Computed values

* the (10-10) surface of wurtzite (P63mc) AlN, with water at a chemical potential of -1.0 eV from a free molecule's energy at 0 K, lowest termination found: r2SCAN+rVV10 (remark: this method missed its lab check) surface energy -0.48 J/m²
* a 2-atom Ag cluster on a free monolayer of MoS2, with one top S in 16 missing, lowest form found, unreacted with the surface: r2SCAN+rVV10 (remark: this method missed its lab check; each separated part has a vacancy of its own; a much lower form may have been missed; the flat form isn't level) energy gain per atom on clustering of isolated adatoms (positive if clustering is favorable) -0.70 eV, detachment energy of one atom to an isolated adatom -1.40 eV
* oxygen interstitial defect in amorphous In-Ga-Zn oxide of metal composition In:Ga:Zn = 2:1:3, at a site where it rests at charge 0 as a peroxide ion, with O bonded to Zn at 1.99 Å, Zn at 2.01 Å, Zn at 2.41 Å, and O bonded to Zn at 2.05 Å, Zn at 2.18 Å, In at 2.27 Å, Fermi level at the conduction band minimum, against ½O2: HSE (remark: a learned potential made the glass; not checked against measurements, and a related check on crystals missed; a single hole may be bound too weakly; one site in one model) E_f (q = -1) 0.61 eV
* Si28B6P4O75 model of BPSG with three B and two P for every 14 Si, reaction P-O + H2 → P-H + H-O of one molecule with one P-O bond, at a representative 1.56 Å P–O bond, attacked P coordinated by 4 O, leaving O by 1 P and 1 Si, P–O–Si angle 143°: rev-vdW-DF2 on r2SCAN+rVV10 geometries (remark: barely checked against measurements; the glass is a bond-switching model; other bonds change too; probably about 0.2 eV too low, to judge by coupled cluster on molecules; the highest of 2 saddles; the H passes by way of another atom; a higher saddle may lie on the way) transition state energy ETS (referenced to the free gas and pristine glass) 2.12 eV, barrier height from the molecule's lowest-energy configuration adjacent to the bond 1.77 eV
* first transition state in the aqueous cleavage of the Si-O bond of SiF2-O in the ring SiF2O(SiH2O)4 (a cluster model of SiO2) by HF2⁻, 3 further explicit waters, etchant at 1 mol/L, associative path; at this point: Si-F forms: ωB97M-V/SMD//B3LYP-D4 WBI of the Si–O bond to the leaving group 0.74, IAO-derived charge of the silicon center 2.03 e, leaving-oxygen IAO charge -1.01 e, bond order (Wiberg) of the nascent Si–F bond 0.18
* Si2Cl6* → SiCl2SiCl3* + Cl* on Si-terminated TiSi(210) (b < c < a): harmonic transition-state theory on optB88-vdW//rev-vdW-DF2 (remark: the same calculation in rev-vdW-DF2 missed its lab check on barriers; DFT didn't follow the whole path; the saddle is mainly another motion than the bond's breaking) log10(kf/s⁻¹) at 200 °C 11.4, log10(kf/s⁻¹) at 300 °C 11.5, log10(kf/s⁻¹) at 400 °C 11.6, base-10 logarithm of the per-site reverse rate constant in s⁻¹ at 300 °C and unit coverages -4.5, log10 of the reactive sticking coefficient at 300 °C 0.0
* La3Pt3Bi4 [I-43d], r2SCAN-optimized geometry: PBEsol + Boltzmann transport with a constant mean free path (remark: the same calculation in r2SCAN missed its lab check; without dispersion, so weakly bound layers or chains may lie too far apart) weak-field ordinary Hall coefficient at 295 K -5.83 ×10⁻¹⁰ m³/C
* aqueous-phase water attack that breaks the Si-O bond of the Si oxynitride model cluster Si(NH2)3-OSiH3, associative route in pure H₂O, 3 explicit waters in addition to the reactants: DLPNO-CCSD(T)/CBS//B3LYP-D4 plus ωB97M-V/SMD solvation (remark: this method missed its lab check; in ωB97M-V/SMD it lies below a neighboring minimum, so is no barrier from that side) Gibbs free energy of TS2 (2 H transfers) relative to the separated reactants at 25 °C 77.2 kJ mol⁻¹
* SiICH3* → SiCH3* + I* on the Si-terminated tetragonal MoSi2(112) surface: rev-vdW-DF2 (remark: this method missed its lab check; the saddle is mainly another motion than the bond's breaking) activation barrier relative to the adsorbed reactant 0.12 eV
* a-In–Ga–Zn–O with cation ratio In:Ga:Zn = 3:1:2, In atom (with a share of the trapped electrons; neighbours O at 2.11, 2.19, 2.27 and 2.34 Å; nearest metal Zn at 2.88 Å; 1.99 Å from the defect) at an O vacancy (charge 0; the missing O was bonded to 2 In and 2 Zn; nearest metals Zn at 1.7 Å, In at 2.0 Å, Zn at 2.3 Å, In at 2.5 Å and In at 3.2 Å): r²SCAN (remark: such values missed their lab check, which had only other elements; a learned potential made the glass; it may ionize in a larger cell) C_Q (e²qQ/h) of ¹¹⁵In -217 MHz, electric field gradient asymmetry parameter 0.35
* *Ti(N(CH3)2)2Cl2 + *AlCl3 → *Ti(N(CH3)2)2Cl + *AlCl4 on γ-TiAl(110) (Al-terminated): rev-vdW-DF2 (remark: this method puts whole depositions too far uphill) surface reaction energy ΔE, each adsorbate in its own cell 0.51 eV
* Si-doped tetragonal HfO2 (P42/nmc) with 12.5% of the cation sites substituted, zero stress, one Hf28Si4O64 special quasirandom structure (SQS): r²SCAN (remark: the same calculation in r2SCAN+rVV10 missed its lab check; the tetragonal cell is distorted, and is tetragonal only on average; the cell is held, and may deform if free) mean strain-clamped static permittivity, electronic plus ionic 25.5, lowest eigenvalue of the clamped static dielectric tensor 17.0, middle eigenvalue of the static dielectric tensor at fixed strain 24.3, highest principal static relative permittivity at constant strain 35.2
* clean platinum (111) surface, reaction MoCp2H2 → MoH2(C5H5)* + C5H5* (MoCp2H2 = bis(cyclopentadienyl)dihydridomolybdenum), lateral cell area: 1.07 nm²: r2SCAN+rVV10 (remark: this method missed its lab check on barriers; a higher saddle may lie on the way; its electronic state is in doubt; the adsorbed molecule has a nearly broken bond; the path was followed in a higher electronic state) activation barrier from the adsorbed state 0.43 eV
* amorphous Si3N4 with surface densities of 4.3 NH2 and 4.3 NH per nm², MoO2Cl2 adsorbed on a full inhibitor layer of CF3C2H4SH (bound by CF3C2H4SH + NH2* → C3H4SF3* + NH3; 3.4 per nm²), less one molecule per cell,, lateral cell area: 1.16 nm²: rev-vdW-DF2//r2SCAN+rVV10 (remark: not checked against measurements; one patch of a glass that a learned potential made; the reference layer relaxed to a lower form; the slab has a lower form) adsorption energy of the intact molecule, negative when bound -0.67 eV
* SiH3OH adsorbed on Si-terminated Mo5Si3(110): optB88-vdW//rev-vdW-DF2 (remark: the same calculation in rev-vdW-DF2 missed its lab check) adsorption energy E_ads (negative = bound) -1.24 eV, E_f [H2O(g)/SiH4(g)/H2(g) reference] -1.93 eV
* unimolecular decomposition of ScI⁻ to Sc and I⁻ in vacuum: ωB97M-V//ωB97X-D3(BJ) (remark: not checked against measurements) ΔE of dissociation at 0 K 1.30 eV
* YNiB4 [I4/mmm], r2SCAN-optimized geometry: GGA-PBEsol ρλ along the a axis at constant λ 23.2 ×10⁻¹⁶ Ω m², resistivity–mean free path product for transport along c, constant-λ approximation 21.6 ×10⁻¹⁶ Ω m², ρ0λ from the directionally averaged conductivity in the constant-mean-free-path approximation 22.6 ×10⁻¹⁶ Ω m²
* B-doped Σ11(332)[1-10] symmetric tilt grain boundary in bcc Mo, interstitial solute, 4.3×10¹⁴ atoms/cm²: PBEsol + Landauer transport (remark: the same calculation in r2SCAN missed its lab check on pure metals' clean boundaries; may not be converged) impurity-induced excess boundary resistance (resistance × area) 0.135 fΩ m², area-specific resistance 1.02 fΩ m², R̄ 56.0 %, G/A (Landauer) 0.5487 ×10¹⁵ S/m²
* non-crystalline SiO2 with 4.1 surface OH groups per square nanometer, MoO2Cl2 adsorbed on a full inhibitor layer of CF3COOH (bound by CF3COOH + OH* → C2O2F3* + H2O; 3.4 per nm²), less one molecule per cell,, lateral cell area 1.45 nm², under 10 Pa of gas: transition-state theory on r2SCAN+rVV10 (remark: not checked against measurements; one patch of a glass that a learned potential made; the slab has a lower form; with estimated vibrations) log10 θ_mol,eq (fractional, non-reactive) at 400 °C -7.9
* m-HfO2, substitutional Rh impurity at the Hf site (Rh_Hf), M_tot = 1 μ_B at q = -2, M_tot = 0 μ_B at q = -3, metastable state at q = -3: r²SCAN (remark: a lower electronic state was found; one vibration describes it poorly; the host also self-traps holes; such barriers missed their lab check, and real ones can be far lower) Marcus barrier for hole capture in charge state -3 0.61 eV
* greenockite (CdS), O interstitial (O_i): r2SCAN+rVV10 with HSE06 band edges (remark: a lower state may be missing; a charge may not be stable) (0/2−) charge transition level above the VBM 2.11 eV, (0/2−) charge transition level below the CBM 0.12 eV
* wurtzite AlN with Ga on 83.3% of the cation sites, stress-free, one quasi-random Ga40Al8N48 cell: r²SCAN static k value perpendicular to the c-axis at fixed strain 9.27, static dielectric tensor component ε33 at fixed strain 10.31
* anatase TiO2:Sr,Ta (1 Sr and 2 Ta at Ti sites, 16-formula-unit cell), lowest-energy configuration found, zero stress, space group C2, axes of the ideal anatase cell with a ≤ b: DFT-LDA (remark: not checked against measurements; includes local shifts around the defects) average polar displacement of Ti along a 0.000 Å, average Ti polar off-centering along b 0.000 Å, polar displacement parallel to c averaged over titanium sites 0.000 Å, ionic polarisation using formal charges 1.8 μC cm⁻²
* a-In–Ga–Zn–O with cation ratio In:Ga:Zn = 1:2:1, O atom (neighbours Ga at 1.88 Å (which has 4 O), Ga at 1.94 Å (4 O), In at 2.19 Å (5 O), In at 2.43 Å (5 O); 2.96 Å from the defect) at an O vacancy holding one H (charge 0; as H on metal; the missing O was bonded to 3 In and 1 Ga; nearest metals Ga at 2.2 Å, In at 2.4 Å, In at 2.5 Å, In at 2.6 Å and Zn at 3.1 Å): r²SCAN (remark: not checked against measurements; a learned potential made the glass; it may ionize in a larger cell; this form is never the stable one in HSE06) Fermi contact coupling A_iso of ¹⁷O -111 MHz, principal value of A(¹⁷O) with the smallest magnitude -99.0 MHz, intermediate-magnitude ¹⁷O A-tensor principal component -100 MHz, largest-magnitude principal component of the oxygen-17 hyperfine interaction -133 MHz